Calculated properties

We ran LDA on rhombohedral Sr2TeBr2 [R-3m] (+0.75% uniaxial strain along [0001]) and found that its mean atomic volume is 34.6 Å³ per atom.
When ScInN2 [P-4m2] is calculated with LDA, the mean atomic volume is 14.3 Å³ per atom.
We ran PET-MAD-S 1.6+D3(BJ) (machine-learned potential) on Sn2GeSiO8 [Cmmm] and found that its mean atomic volume is 10.2 Å³ per atom.
We ran PBEsol on tetragonal TaYGe [P4/nmm] and found that its mean atomic volume is 20.5 Å³ per atom.
We ran r2SCAN on tetragonal CuCsC2 [P42/mmc] and found that its mean atomic volume is 28.0 Å³ per atom.
We ran MACE-MPA-0 (machine-learned potential) on cubic Au3Ti [Pm-3m] and found that its mean atomic volume is 17.8 Å³ per atom.
When orthorhombic Mo3W2Nb [Amm2] is calculated with BEEF-vdW, the mean atomic volume is 16.3 Å³ per atom.
When cubic SnNi4Zr [F-43m] is calculated with MACE-MPA-0 (machine-learned potential), the mean atomic volume is 13.7 Å³ per atom.
When tetragonal ordered AuIn0.5Ga0.5Se2 [I-42m] is calculated with rMS-RPBEl, the mean atomic volume is 26.4 Å³ per atom.
We ran LDA on cubic KCsTe [F-43m] and found that its mean atomic volume is 48.1 Å³ per atom.
We ran BEEF-vdW on hexagonal BiAu2Ni3 [P-6m2] and found that its mean atomic volume is 17.8 Å³ per atom.
We ran r2SCAN on cubic Ni4PdSc [F-43m] (-3% uniaxial strain along [110]) and found that its mean atomic volume is 12.4 Å³ per atom.